At the SevenNet-l3i5 (machine-learned potential) level, orthorhombic Sc4Sb3Se (Pmm2) shows a polycrystalline shear modulus in the Voigt-Reuss-Hill approximation of 31.13 GPa, an E_VRH of 81.21 GPa, a ν_VRH of 0.304, a speed of sound (longitudinal, polycrystalline) of 4.595 km/s, a transverse acoustic velocity vT in polycrystalline form of 2.436 km/s and an elastic-constant Debye temperature TD of 278.3 K.

At the MACE-MPA-0 (machine-learned potential) level, monoclinic SrGa2O4 (C2) shows a polycrystalline shear modulus in the Voigt-Reuss-Hill approximation of 32.17 GPa, an E_VRH of 81.97 GPa, a ν_VRH of 0.274, a speed of sound (longitudinal, polycrystalline) of 4.780 km/s, a transverse acoustic velocity vT in polycrystalline form of 2.667 km/s and an elastic-constant Debye temperature TD of 356.4 K.

According to PET-OMAD-S (machine-learned potential), Ta3NbMo2C6 (P3m1) has a polycrystalline shear modulus in the Voigt-Reuss-Hill approximation of 149.8 GPa, an E_VRH of 386.3 GPa, an elastic stiffness c11 of 497.3 GPa, an elastic stiffness c12 of 196.1 GPa, an elastic stiffness c13 of 228.0 GPa and an elastic stiffness c33 of 456.7 GPa.

At the SevenNet-0 (machine-learned potential) level, cubic CsKTa2O6 (Fm-3m) shows a polycrystalline shear modulus in the Voigt-Reuss-Hill approximation of 116.9 GPa, an E_VRH of 290.4 GPa, a max. Γ phonon freq. (computed cell) of 840.9 cm⁻¹, a ν_VRH of 0.242, a speed of sound (longitudinal, polycrystalline) of 6.699 km/s and a transverse acoustic velocity vT in polycrystalline form of 3.910 km/s.

At the PET-OMAD-S (machine-learned potential) level, chalcopyrite AgAlS2 shows a polycrystalline shear modulus in the Voigt-Reuss-Hill approximation of 18.31 GPa, an E_VRH of 50.59 GPa, an elastic stiffness c11 of 90.09 GPa, an elastic stiffness c12 of 65.96 GPa, an elastic stiffness c13 of 61.65 GPa and an elastic stiffness c33 of 84.56 GPa.

According to PET-OMat-S (machine-learned potential), tetragonal MgMnCo2 (P4/mmm) has a polycrystalline shear modulus in the Voigt-Reuss-Hill approximation of 75.93 GPa, an E_VRH of 190.5 GPa, an elastic stiffness c11 of 221.6 GPa, an elastic stiffness c12 of 109.9 GPa, an elastic stiffness c13 of 87.62 GPa and an elastic stiffness c33 of 169.1 GPa.

According to PET-MAD-S 1.6 (machine-learned potential), tetragonal SrCuIn2Ge (I4mm) has a polycrystalline shear modulus in the Voigt-Reuss-Hill approximation of 33.96 GPa, an E_VRH of 85.71 GPa, an elastic stiffness c11 of 101.6 GPa, an elastic stiffness c12 of 30.19 GPa, an elastic stiffness c13 of 43.03 GPa and an elastic stiffness c33 of 106.2 GPa.

At the PET-OMat-S (machine-learned potential) level, rhombohedral In3As2 (R-3m) shows a polycrystalline shear modulus in the Voigt-Reuss-Hill approximation of 9.39 GPa, an E_VRH of 26.26 GPa, an elastic stiffness c11 of 59.35 GPa, an elastic stiffness c12 of 31.03 GPa, an elastic stiffness c13 of 34.58 GPa and an elastic stiffness c33 of 72.40 GPa.

According to DFT-PBEsol, orthorhombic Cu2GeS3 (Cmc2_1) has a polycrystalline shear modulus in the Voigt-Reuss-Hill approximation of 36.48 GPa, an E_VRH of 95.82 GPa, a ν_VRH of 0.313, a speed of sound (longitudinal, polycrystalline) of 5.419 km/s and a transverse acoustic velocity vT in polycrystalline form of 2.825 km/s. In the lab, Cu2GeS3 (high-temperature cubic, F-43m) shows a longitudinal speed of sound of 5.66 km/s (polycrystal, ultrasonic).

At the SevenNet-0 (machine-learned potential) level, cubic TiNi2 (Fd-3m) shows a polycrystalline shear modulus in the Voigt-Reuss-Hill approximation of 61.57 GPa, an E_VRH of 164.8 GPa, an elastic stiffness c11 of 220.7 GPa, an elastic stiffness c12 of 144.0 GPa, an elastic stiffness c44 of 84.55 GPa and a ν_VRH of 0.338.

At the DFT-PBEsol level, MgMn2Hg2Te5 (Imm2) (remark: not the ground state) shows a polycrystalline shear modulus in the Voigt-Reuss-Hill approximation of 11.70 GPa, an E_VRH of 32.07 GPa, a maximum atom-resolved spin moment of 4.350 μ_B, a ν_VRH of 0.371, a speed of sound (longitudinal, polycrystalline) of 3.081 km/s and a transverse acoustic velocity vT in polycrystalline form of 1.395 km/s.

According to PET-OMat-S (machine-learned potential), tetragonal LaYGa2 (P4/mmm) has a polycrystalline shear modulus in the Voigt-Reuss-Hill approximation of 24.87 GPa, an E_VRH of 65.31 GPa, an elastic stiffness c11 of 69.37 GPa, an elastic stiffness c12 of 53.58 GPa, an elastic stiffness c13 of 50.13 GPa and an elastic stiffness c33 of 77.83 GPa.

At the PET-OMat-S (machine-learned potential) level, Ag6InSn (Fm-3m) shows a polycrystalline shear modulus in the Voigt-Reuss-Hill approximation of 13.85 GPa, an E_VRH of 39.12 GPa, an elastic stiffness c11 of 82.19 GPa, an elastic stiffness c12 of 70.63 GPa, an elastic stiffness c44 of 24.51 GPa and a ν_VRH of 0.412.

According to PET-OMat-S+D3(BJ) (machine-learned potential), Bi3ScS3Te3 (Pm) has a polycrystalline shear modulus in the Voigt-Reuss-Hill approximation of 20.35 GPa, an E_VRH of 51.33 GPa and a ν_VRH of 0.261.

According to DFT-r2SCAN, tetragonal Cu2AlBSe4 (I-4) has a polycrystalline shear modulus in the Voigt-Reuss-Hill approximation of 40.30 GPa, an E_VRH of 104.1 GPa, an elastic stiffness c11 of 117.9 GPa, an elastic stiffness c12 of 61.90 GPa and an elastic stiffness c13 of 67.06 GPa.

At the DFT-PBEsol level, monoclinic K2PdS3 (C2/m) shows a polycrystalline shear modulus in the Voigt-Reuss-Hill approximation of 15.56 GPa, an E_VRH of 41.46 GPa, a max. Γ phonon freq. (computed cell) of 302.9 cm⁻¹, a ν_VRH of 0.332, a speed of sound (longitudinal, polycrystalline) of 4.270 km/s and a transverse acoustic velocity vT in polycrystalline form of 2.140 km/s.

At the DFT-PBEsol level, monoclinic Rb3KI8 (Cm) shows a polycrystalline shear modulus in the Voigt-Reuss-Hill approximation of 3.02 GPa, an E_VRH of 8.16 GPa, a ν_VRH of 0.349, a speed of sound (longitudinal, polycrystalline) of 1.863 km/s and a transverse acoustic velocity vT in polycrystalline form of 0.896 km/s.

According to r2SCAN+D3(BJ), AuCdI3 (C2/m) has a polycrystalline shear modulus in the Voigt-Reuss-Hill approximation of 6.27 GPa, an E_VRH of 17.11 GPa and a ν_VRH of 0.364.

According to PET-OMat-S (machine-learned potential), orthorhombic La2Co5NiCu4 (Cmmm) has a polycrystalline shear modulus in the Voigt-Reuss-Hill approximation of 47.67 GPa, an E_VRH of 125.7 GPa, a max. Γ phonon freq. (computed cell) of 280.7 cm⁻¹, a mixing enthalpy with respect to P6/mmm LaNi3Cu2 and P6/mmm LaCo3Cu2 of 10.05 meV per atom, a ν_VRH of 0.318 and a speed of sound (longitudinal, polycrystalline) of 4.660 km/s.

At the PET-OMAD-S (machine-learned potential) level, rhombohedral Sr2AuP (R3m) shows a polycrystalline shear modulus in the Voigt-Reuss-Hill approximation of 16.13 GPa, an E_VRH of 42.11 GPa, an elastic stiffness c11 of 55.03 GPa, an elastic stiffness c12 of 27.77 GPa, an elastic stiffness c13 of 24.31 GPa and an elastic stiffness c33 of 61.12 GPa.

At the PET-MAD-S 1.6+D3(BJ) (machine-learned potential) level, orthorhombic In2GaAl2As5 (Imm2) shows a polycrystalline shear modulus in the Voigt-Reuss-Hill approximation of 33.47 GPa, an E_VRH of 85.59 GPa, a ν_VRH of 0.279, a theoretical Vickers hardness (Hv, empirical model) of 5.054 GPa, a speed of sound (longitudinal, polycrystalline) of 4.712 km/s and a transverse acoustic velocity vT in polycrystalline form of 2.610 km/s.

At the PET-OMat-S (machine-learned potential) level, CsKCd2P2 (P-3m1) shows a polycrystalline shear modulus in the Voigt-Reuss-Hill approximation of 17.53 GPa, an E_VRH of 43.30 GPa, an elastic stiffness c11 of 76.52 GPa, an elastic stiffness c12 of 26.85 GPa, an elastic stiffness c13 of 7.71 GPa and an elastic stiffness c33 of 34.32 GPa.

According to DFT-PBEsol, monoclinic PbZn5S4Te2 (Cm) has a polycrystalline shear modulus in the Voigt-Reuss-Hill approximation of 13.24 GPa, an E_VRH of 36.44 GPa, a ν_VRH of 0.377, a speed of sound (longitudinal, polycrystalline) of 3.541 km/s and a transverse acoustic velocity vT in polycrystalline form of 1.576 km/s.

At the PET-OMat-S (machine-learned potential) level, HfZr5N2 (C2) shows a polycrystalline shear modulus in the Voigt-Reuss-Hill approximation of 67.46 GPa, an E_VRH of 173.9 GPa, a max. Γ phonon freq. (computed cell) of 503.4 cm⁻¹, a mixing enthalpy with respect to P6322 Hf3N and P6322 Zr3N of -1.007 meV per atom, a ν_VRH of 0.289 and a speed of sound (longitudinal, polycrystalline) of 5.471 km/s.